According to HSE06@PBE, Zr₂PbBaO₆ (Cmcm, No. 63) has a calculated E_g (direct) of 4.685 eV.